Simulation summary

According to r2SCAN+U+rVV10, MnThI6 in P-31m has a formation energy of -1.15 eV/atom.